Calculated properties

Task: estimate the PBEsol ΔSCF on r²SCAN+rVV10 geometries result for a surface Ga atom (bonded to 3 O, and to N of the adsorbate; level with the adsorbate-free surface's top heavy atom; Ga-O 1.82 to 1.95 Å, Ga-adsorbate N 2.01 Å) beside reacted SiMe2(NMe2)2 (split into C4H12NSi (on Ga and O) and C2H6N (on Ga)) on bare (010) β-Ga₂O₃ (areal coverage of 0.73 per square nanometer) (remark: its lab check passed, but had no case like this; the surface is metastable, as it has a lower form; its calibration, in a metal, may not carry over; other products may be lower).
Answer: Ga 2p3/2 binding energy (referenced to the vacuum level of the adsorbate-free surface, calibrated to one measured line) 1123.56 eV